DFT results

Formula, Space group, Case, Theory, Remark, Result, measured
Mg3P2, C2/m, -, mBJ, -, hole effective mass m_h* harmonically averaged over directions 0.548 m₀, -
Ga2O3, #62, -, rev-vdW-DF2, -, hole effective mass m_h* harmonically averaged over directions 2.941 m₀, -
CdS, #166, -, rev-vdW-DF2, -, hole effective mass m_h* harmonically averaged over directions 0.352 m₀; modulus of rigidity (Hill average) 9.91 GPa; E_VRH 26.70 GPa; single-crystal elastic constant C11 81.76 GPa; single-crystal elastic constant C12 45.00 GPa, "CdS (P63mc): Young's modulus = 45 GPa; CdS (hexagonal, P63mc): shear modulus = 15 GPa (polycrystal, 293 K); CdS (wurtzite, zincblende): hole mass = 0.8 m_e (300 K)"
BaBe2ZnB2O6F2, #147, at 8 GPa, HSE06, doubtful, hole effective mass m_h* harmonically averaged over directions 1.967 m₀, -
ordered In0.25Al0.75As0.5P0.5, #156, -0.5% uniaxial strain along [11-20], PBEsol, -, hole effective mass m_h* harmonically averaged over directions 0.313 m₀; energy difference ΔE with respect to the unstrained lattice 0.204 meV atom⁻¹; uniaxial normal stress (compression negative) -0.522 GPa, -
ordered Hg0.5Zn0.5S0.5Se0.5, #186, -, TASK, -, hole effective mass m_h* harmonically averaged over directions 0.328 m₀, -
C8H32B6CrO2, #14, at 4.5 GPa, rVV10, "not the ground state; doubtful: the run may have ended in a false, metastable or unconverged electronic or spin state", hole effective mass m_h* harmonically averaged over directions 8.093 m₀, -
Ag2ZnSiS2Te2, #8, -, r2SCAN, -, hole effective mass m_h* harmonically averaged over directions 0.733 m₀; ΔE relative to the Fmm2 configuration -22.14 meV atom⁻¹, -
Li2CdPbO4, #10, -, r2SCAN, -, hole effective mass m_h* harmonically averaged over directions 1.088 m₀, -
C20H8F2Mn2O8S2, #2, -, r2SCAN, doubtful, hole effective mass m_h* harmonically averaged over directions 4.324 m₀, -
Cu2HgSiSeS2Te, Cm, "+3% uniaxial strain along [001], other dimensions held", r2SCAN+D3(BJ)+SOC, doubtful, hole effective mass m_h* harmonically averaged over directions 0.839 m₀, -
C18H16S2, #14, at 4.5 GPa, r2SCAN+D3(BJ), doubtful, hole effective mass m_h* harmonically averaged over directions 2.526 m₀, -
Ba2La2O5, #14, +0.75% biaxial strain in the (001) plane, PBEsol, doubtful, hole effective mass m_h* harmonically averaged over directions 3.034 m₀, -
ordered Ba1.5Sr0.5GeO4, #38, +1.5% shear strain between [100] and [010], BEEF-vdW, doubtful, hole effective mass m_h* harmonically averaged over directions 2.318 m₀, -
Mg2LuBiO6, #146, -, mBJ, doubtful, hole effective mass m_h* harmonically averaged over directions 3.715 m₀, -
ordered Mg0.375Hg0.625S, #160, at 3 GPa, PBEsol, -, hole effective mass m_h* harmonically averaged over directions 0.186 m₀, -
Cd3SnTe3S, Cm, on the lattice of Pb3SnTe3S, r2SCAN, doubtful, hole effective mass m_h* harmonically averaged over directions 0.562 m₀, -
PbZn3SSe3, #25, +1% uniaxial strain along [010], GLLB-SC, doubtful, hole effective mass m_h* harmonically averaged over directions 0.759 m₀, -
PNO2F6, #12, -, HSE12, doubtful, hole effective mass m_h* harmonically averaged over directions 9.149 m₀, -
HfSn2S5Se, #8, at 0.5 GPa, TASK, doubtful, hole effective mass m_h* harmonically averaged over directions 0.580 m₀, -
Li5NI2, #71, on the lattice of Li5NBr2, LAK, doubtful, hole effective mass m_h* harmonically averaged over directions 3.108 m₀, -
ordered In0.75Al0.25P0.5Sb0.5, #5, -, r2SCAN, -, hole effective mass m_h* harmonically averaged over directions 0.123 m₀; ΔE relative to the Cmm2 configuration 6.844 meV atom⁻¹, -
C8H18N2O4, #12, -, r2SCAN+D3(BJ), doubtful, hole effective mass m_h* harmonically averaged over directions 3.756 m₀, -
Ga2SeTe2, #44, -, WC, -, hole effective mass m_h* harmonically averaged over directions 0.849 m₀, -
CsRbMg2SbP, P-3m1, -, SOGGA, -, hole effective mass m_h* harmonically averaged over directions 0.275 m₀, -
ordered Hf0.75Ti0.25S2, #166, -, r2SCAN+D3(BJ), -, hole effective mass m_h* harmonically averaged over directions 0.722 m₀, -
Sr2Ca2Sb2Se, I4/mmm, on the lattice of Ba2Ca2Sb2Se, WC, -, hole effective mass m_h* harmonically averaged over directions 0.221 m₀, -
GaAlSTeSe, #1, -1.5% biaxial strain in the (100) plane, PBEsol, -, hole effective mass m_h* harmonically averaged over directions 0.469 m₀; median optical transition energy 4.771 eV; energy difference ΔE with respect to the unstrained lattice 3.127 meV atom⁻¹; mean in-plane stress (negative in compression) -1.189 GPa, -
V2S5, #59, -, r2SCAN+D3(BJ), -, hole effective mass m_h* harmonically averaged over directions 1.089 m₀, -
InSbS2, #160, +0.75% biaxial strain in the (0001) plane, rVV10, -, hole effective mass m_h* harmonically averaged over directions 0.273 m₀; energy difference ΔE with respect to the unstrained lattice 0.615 meV atom⁻¹; mean in-plane stress (negative in compression) 0.498 GPa, -
C12H12Cl4N2Pd, #2, -, r2SCAN+rVV10, doubtful, hole effective mass m_h* harmonically averaged over directions 2.311 m₀, -
Si2HCl5, #14, +1.2% uniaxial strain along [001], rVV10, -, hole effective mass m_h* harmonically averaged over directions 2.621 m₀; energy difference ΔE with respect to the unstrained lattice 0.126 meV atom⁻¹; uniaxial normal stress (compression negative) 0.130 GPa, -